DFT results

r²SCAN run on Pb2FeLiO6, thin film exposing the (010) face, approximately 8 Å thick, indexed in the ordered unit cell, with Sn on the outermost Pb sites finished: theoretical band gap = 0.00 eV
PBEsol run on pyrochlore lutetium pyrogermanate, Ga_Ge defect, 1 in every 8 substituted finished: substitution energy = 1.73 eV
r²SCAN run on AlZr3C2 MAX phase (No. 194), Sn_Al defect, 1 in every 6 substituted finished: substitution energy = -0.87 eV
LDA run on ZnIrLa (No. 187), (11-20) facet, d_slab = 6.5 Å (remark: doubtful: it includes the strain energy of another functional's geometry) finished: surface energy = 1.40 J/m²
PBEsol run on In3Al6BC2 (C2/m) finished: density = 4.509 g/cm³, mean distance to the nearest neighbour = 2.248 Å, lattice constant a = 5.592 Å, lattice constant b = 9.663 Å, lattice constant c = 7.625 Å, β of the conventional cell = 104.7 °
r2SCAN+D3(BJ) run on laitakarite (Bi4Se3) finished: theoretical gap between filled and empty levels = 0.000 eV
HSE06 run on InIr2Ca2 (No. 127), (100) facet, d_slab = 10.3 Å (remark: doubtful: it includes the strain energy of another functional's geometry) finished: surface energy = 1.12 J/m²
MACE-MPA-0 (machine-learned potential) run on SrRh6SbAs3 (P-6m2), neutral Rh vacancy (4-fold site), 33-atom cell, from the pure elements finished: formation energy = 0.66 eV
r²SCAN run on Ga2Cu3Mg (No. 194), Cd_Mg defect, 1 in every 6 substituted finished: density of states within about 0.4 eV of the Fermi level = 0.278 states/eV per atom
r²SCAN run on La2Pd3TiSn4 (C222), Bi substituting for Sn (site 2 of 3), 1 in 12 finished: substitution energy = 0.62 eV
vdW-DF-cx run on HgAl2SeTe3 (P1), Sb substituting for Se, 1 in 5 finished: net spin moment of the cell = 1 μB, largest spin moment on one atom = 0.577 μB
PBEsol run on cobalt pyrophosphate (No. 14), (010) facet, d_slab = 4.8 Å (remark: not the ground state) finished: ionization potential = 5.85 eV